Calculated properties

Calculations on a Ga atom (bonded to 4 O; 2.61 Å from the defect) at interstitial H (charge -1; as H on metal; nearest metals Zn at 1.6 Å, Ga at 2.4 Å, Ga at 2.6 Å, Zn at 3.3 Å and Zn at 3.4 Å) in amorphous InGaZnO₄ quenched at 270 K/ps with LAK on r²SCAN geometries (remark: such values missed their lab check; a learned potential made the glass; usually not the lowest form at this charge; includes a lasting rearrangement of the glass) yield a ⁷¹Ga quadrupole coupling constant (C_Q) of -24.8 MHz.